DFT results

compound; space group; case; theory; remark; result
PtLuP; P-6m2, no. 187; -; r2SCAN, for the best-conducting or the mean polarisation; -; lowest plasmon energy (best-conducting or mean polarization) 16.68 eV
Ti5Ru6Sb3; R3m; wavelength: 633, thickness: 10; r2SCAN, for the best-conducting or the mean polarisation; -; lowest plasmon energy (best-conducting or mean polarization) 17.31 eV
Chevrel phase Mo6InSe8; -; -; r2SCAN, for the best-conducting or the mean polarisation; above a zero of ε1 at 0.55 eV that is too damped to count; lowest plasmon energy (best-conducting or mean polarization) 21.56 eV
MgAs; F-43m, no. 216; -; r2SCAN+rVV10, for the best-conducting or the mean polarisation; -; lowest plasmon energy (best-conducting or mean polarization) 2.80 eV
Ga26Na8N25; P3m1, no. 156; wavelength: 1064, thickness: 10; r2SCAN, for the best-conducting or the mean polarisation; -; lowest plasmon energy (best-conducting or mean polarization) 1.93 eV
Mo3KS3; P6_3/m, no. 176; wavelength: 633, thickness: 10; PBEsol, for the best-conducting or the mean polarisation; -; "lowest plasmon energy (best-conducting or mean polarization) 0.78 eV; interband onset energy (interband ε₂ = 1, best-conducting or average polarisation) 1.75 eV"
SnNiTe; F-43m, no. 216; wavelength: 633, thickness: 10; PBEsol, for the best-conducting or the mean polarisation; -; lowest plasmon energy (best-conducting or mean polarization) 16.01 eV
PtNaB; Pbam, no. 55; wavelength: 633, thickness: 10; PBEsol, for the best-conducting or the mean polarisation; -; lowest plasmon energy (best-conducting or mean polarization) 1.70 eV
Pd6Tl2B; Fm-3m; wavelength: 633, thickness: 10; PBEsol, for the best-conducting or the mean polarisation; -; lowest plasmon energy (best-conducting or mean polarization) 20.05 eV
Hf3Te2; I4/mmm, no. 139; wavelength: 633, thickness: 10; r2SCAN+D4, for the best-conducting or the mean polarisation; -; lowest plasmon energy (best-conducting or mean polarization) 18.22 eV
AlCuLu; P-62m, no. 189; -; r2SCAN+rVV10, for the best-conducting or the mean polarisation; -; lowest plasmon energy (best-conducting or mean polarization) 15.09 eV
PbIn2Zr2O4; P-3m1; wavelength: 633, thickness: 10; PBEsol, for the best-conducting or the mean polarisation; -; lowest plasmon energy (best-conducting or mean polarization) 4.25 eV